Formula & Symmetry & Case & Functional & Remark & Result \\
\hline
tetragonal BaRh2B2 & I4/mmm, No. 139 & neutral missing rhodium atom (v_Rh), 25 atoms/cell & r2SCAN & - & average nearest-neighbor outward relaxation at the defect site -0.152 Å; largest atomic shift in the host crystal 0.244 Å \\
LaAuGe & - & (11-20) film, ~9 Å thick, indexed on the ordered crystal's axes, outermost Au replaced by Cu & r2SCAN & - & electronic DOS in a window of about ±0.2 eV centered on the Fermi energy 0.548 states/eV per atom \\
orthorhombic Pt13Ni3 & Amm2, No. 38 & - & PBEsol+DMFT & - & largest paramagnetic-state d-shell local moment at long times 0.444 μ_B; largest instantaneous d-shell magnetic moment 1.039 μ_B \\
orthorhombic ordered Zr0.625Ti0.375N & Cmm2, No. 35 & - & PBEsol & - & electronic DOS in a window of about ±0.4 eV centered on the Fermi energy 0.374 states/eV per atom \\
tetragonal BaMg2Ge2 & I4/mmm, No. 139 & - & r²SCAN+SOC & doubtful: it includes the strain energy of another functional's geometry & formation energy per atom -0.56 eV/atom \\
RuCo2CuAl4 & R-3m & neutral Co vacancy, 32-atom cell, from the pure elements & optPBE-vdW & - & ΔEf 0.80 eV \\
rhombohedral MnB2TiO6 & R-3, No. 148 & neutral hydrogen interstitial (H_i), 40 atoms/cell & PBEsol & - & cell spin magnetic moment 21 μ_B; maximum spin magnetic moment on a single atom 4.214 μ_B \\
La3Al3Si & Imm2 & (010) surface, 8.8 Å film & PBEsol & - & electron work function 3.34 eV \\